First-principles data

r2SCAN run on low-density non-crystalline InGaZnO4 (mass density 5.53 g/cm³), O atom (bonded to 1 In, 1 Ga and 2 Zn at 1.94 to 2.22 Å), no defects, quench #1 (remark: such values missed their lab check; a learned potential made the glass) finished: quadrupole coupling C_Q of ¹⁷O = -0.84 MHz, field-gradient asymmetry η = 0.46